Simulation summary

HSE06 hybrid DFT gives the (Ca_Hf–N_O) defect complex in baddeleyite-type HfO2 (charge +2, spin 1/2, on the O site with 3 Hf at a mean 2.08 Å, about C1 symmetry, nucleus: Ca with 6 O at 2.11 to 2.32 Å and 1 N at 2.49 Å, part of the defect, 2.49 Å from the atom with the most spin) (remark: the isotropic part lacks core polarization) an isotropic ⁴³Ca hyperfine coupling a of -1.31 MHz and an anisotropic ⁴³Ca hyperfine constant b (A∥ = a + 2b) of -0.32 MHz.
DD-PBE0 on HSE06 geometries gives the (Ca_Al–Cu_i) defect complex in alpha-Al2O3 [#167] (charge +2, spin 1, about C1 symmetry, nucleus: Ca with 6 O at 2.05 to 2.33 Å, part of the defect, 3.88 Å from the atom with the most spin) (remark: the isotropic part lacks core polarization) an isotropic ⁴³Ca hyperfine coupling a of -0.37 MHz and an anisotropic ⁴³Ca hyperfine constant b (A∥ = a + 2b) of -0.30 MHz.